Computed values

At the DFT-r2SCAN level, B-site Fe at the (111) ISF in BN (F-43m, no. 216) (charge 0) shows a magnetic moment of Fe (on the site nearest the fault plane) of 0.74 μB and a magnetic moment of Fe (far from the fault) of 3.67 μB.